Simulation summary

Task: estimate the r²SCAN result for Ta₃Ir₄In₂Sb₃ in P4̄3m, cubic.
Answer: ε_elec from r2SCAN 18.12

Task: estimate the r²SCAN result for K2LiSi4As5Te2 in Cmc21.
Answer: ε_elec from r2SCAN 7.35

Q: What does r²SCAN give for SrPtH3 in C2/c?
A: The ε_elec from r2SCAN is 7.17.

Q: What does r²SCAN give for AgTaO₃ in R3̄, rhombohedral?
A: The ε_elec from r2SCAN is 4.63.

Task: estimate the r²SCAN result for Cu2ZnGeSe4 in I-4.
Answer: ε_elec from r2SCAN 11.86

Task: estimate the r²SCAN result for GaAl3N4 in P3m1.
Answer: ε_elec from r2SCAN 4.46

Q: What does r²SCAN give for Al₂SiO₅ in I4₁/amd, tetragonal?
A: The ε_elec from r2SCAN is 2.80.

Q: What does r²SCAN give for Be₇GeN₆ in C222, orthorhombic?
A: The ε_elec from r2SCAN is 4.61.

Task: estimate the r²SCAN result for Be₃TeSe₂ in Imm2, orthorhombic.
Answer: ε_elec from r2SCAN 6.09

Q: What does r²SCAN give for RbCuTeS₃ in Pmn2₁, orthorhombic?
A: The ε_elec from r2SCAN is 6.04.

Q: What does r²SCAN give for ZnSnP₂ in P4̄m2, tetragonal?
A: The ε_elec from r2SCAN is 10.66.
Experiment gives ZnSnP2 (disordered zincblende, F-43m) an electronic permittivity of 8.3 (300 K).

Task: estimate the r²SCAN result for MgAl₃GeN₅ in Pmn2₁, orthorhombic.
Answer: ε_elec from r2SCAN 4.37

Task: estimate the r²SCAN result for Mg4HgS5 in R3m.
Answer: ε_elec from r2SCAN 4.47

Task: estimate the r²SCAN result for YBiO₄ in P2/c, monoclinic.
Answer: ε_elec from r2SCAN 5.54

Q: What does r²SCAN give for BaPbAl₄O₈ in Pm, monoclinic?
A: The ε_elec from r2SCAN is 3.20.

Q: What does r²SCAN give for Mg₅Ga₆O₁₄ in P1̄, triclinic?
A: The ε_elec from r2SCAN is 3.47.

Task: estimate the r²SCAN result for NaCaMgAlS₄ in Pc, monoclinic.
Answer: ε_elec from r2SCAN 3.71

Q: What does r²SCAN give for Zr3SiO8 in I-42m?
A: The ε_elec from r2SCAN is 4.62.

Q: What does r²SCAN give for SbSiTe3 in R-3?
A: The ε_elec from r2SCAN is 15.13.

Q: What does r²SCAN give for MgAl₂SnP₄ in I4̄, tetragonal?
A: The ε_elec from r2SCAN is 7.92.

Task: estimate the r²SCAN result for chalcopyrite CuInS₂ in I4̄2d, tetragonal.
Answer: ε_elec from r2SCAN 9.19
Experimentally, CuInS2 (I-42d) has an electronic permittivity of 6.3 (chalcopyrite, from refractive index squared).

Task: estimate the r²SCAN result for KCu₃S₂ in P3̄m1, trigonal.
Answer: ε_elec from r2SCAN 5.61

Q: What does r²SCAN give for BaSO3 in R3m?
A: The ε_elec from r2SCAN is 3.04.

Task: estimate the r²SCAN result for AgScP₂S₆ in P3̄1c, trigonal.
Answer: ε_elec from r2SCAN 6.14

Q: What does r²SCAN give for ε-Bi₂O₃?
A: The ε_elec from r2SCAN is 5.39.

Q: What does r²SCAN give for Cs2SnO3 in C2/m?
A: The ε_elec from r2SCAN is 2.98.

Task: estimate the r²SCAN result for CsPbBi in C222₁, orthorhombic.
Answer: ε_elec from r2SCAN 11.48

Task: estimate the r²SCAN result for Pb₂GeS₄ in P2₁, monoclinic.
Answer: ε_elec from r2SCAN 7.77

Q: What does r²SCAN give for Zn₂GeSiN₄ in P2₁, monoclinic?
A: The ε_elec from r2SCAN is 5.11.

Q: What does r²SCAN give for Mg₃Al₃N₅ in R3m, rhombohedral?
A: The ε_elec from r2SCAN is 4.46.

Task: estimate the r²SCAN result for La₂Bi₄O₉ in C2, monoclinic.
Answer: ε_elec from r2SCAN 5.50

Q: What does r²SCAN give for KMgPO₄ in Pna2₁, orthorhombic?
A: The ε_elec from r2SCAN is 2.27.